| Crystal | Symmetry | Case | Method | Remark | Result |
|---|---|---|---|---|---|
| NbMoSSe3 | Pmm2 | neutral Mo-on-Nb antisite (next to 6 Se), 24-atom cell, from the pure elements | DFT (r2SCAN) | doubtful: it includes the strain energy of another functional's geometry | defect formation energy 0.60 eV |
| Y<sub>2</sub>Ni<sub>4</sub>ZnAs<sub>3</sub> | P-4m2 | neutral As vacancy (VAs) (4-fold site), 30-atom host supercell, chemical potentials taken from the elemental phases | DFT (r2SCAN) | - | defect formation energy 3.26 eV |
| In<sub>12</sub>GaSn<sub>3</sub> | P4/mmm | neutral Ga self-interstitial (Ga<sub>i</sub>), supercell of 32 atoms | DFT (LDA) | - | density of states within about 0.4 eV of the Fermi level 0.494 states/eV per atom |
| Hg2InSe | C2/m | (010) surface, 10.2 Å film | DFT (r2SCAN) | - | ionization potential 4.63 eV |